{"compound": "In2NP", "space_group": "R3m", "method": "GGA-PBE", "crystal density [g/cm^3]": 5.428, "mean NN distance [Å]": 2.296, "a-axis length [Å]": 3.878, "c-axis lattice parameter [Å]": 19.36, "mean distance between the phosphorus site and the 4 closest atoms [Å]": 2.508}